First-principles data

compound  symmetry  system  method  remark  result
PtCu2  P-3m1, no. 164  -  HSE06 hybrid DFT  -  calculated E_gap 0.0 eV
AuPd2AgSn2  P3m1, no. 156  -  PET-OMat-S (machine-learned potential)  -  heat of formation -0.3 eV per atom
Nb2Re2S7Te  Pm  -  rev-vdW-DF2  -  hole effective mass (harmonic mean over directions) 1.110 m0
KHCl2  R-3m, no. 166  in the unit cell of KHBr2  r2SCAN meta-GGA  -  K0 4 GPa
Ti2NbGe2  P4/mbm, no. 127  -  DFT (PBEsol)  -  heat of formation -0.7 eV per atom
Na2ScTiS4  P2/m  -  SevenNet-0 (machine-learned potential)  -  lowest q = 0 optical phonon frequency ν_opt (minus sign if imaginary) 78.84 cm⁻¹
LiBiS  P21/m, no. 11  -  rev-vdW-DF2  -  heat of formation -0.8 eV per atom
SnSi4C  P3m1, no. 156  -  DFT-LDA  -  heat of formation 0.3 eV per atom
Cs2NaVI6  P-3m1, no. 164  -  r2SCAN+SOC  doubtful: the run may have ended in a false, metastable or unconverged electronic or spin state  density of electronic states g(E) within roughly 0.2 eV on either side of the Fermi level 0.558 states/eV per atom
NbTa2Fe3  P4/mmm, no. 123  -  r2SCAN meta-GGA  -  heat of formation 0.0 eV per atom
GaNi3  R-3m, no. 166  -  TM  -  density of electronic states g(E) within roughly 0.4 eV on either side of the Fermi level 0.846 states/eV per atom; spin polarisation of the electronic states near the Fermi level -30.25 %; maximum local spin moment 0.251 Bohr magnetons
InGa4Al2As7  R3m, no. 160  -  DFT (PBEsol)  -  V/N 24 A^3/atom
Zn3HgSSe3  Pm, no. 6  -  HSE06 hybrid DFT  -  calculated E_gap 1.6 eV
LiTlBr2Cl2  Cm, no. 8  -  PET-OMat-S+D3(BJ) (machine-learned potential)  -  heat of formation -1.2 eV per atom
LaCoZn  P-62m  -  optB88-vdW  -  density of electronic states g(E) within roughly 0.2 eV on either side of the Fermi level 0.697 states/eV per atom
titanium monocarbide (TiC)  Cmmm, no. 65  -  GW (G0W0@PBEsol)  -  density of electronic states g(E) within roughly 0.2 eV on either side of the Fermi level 0.255 states/eV per atom; average band velocity magnitude at EF 5.337 10⁵ m/s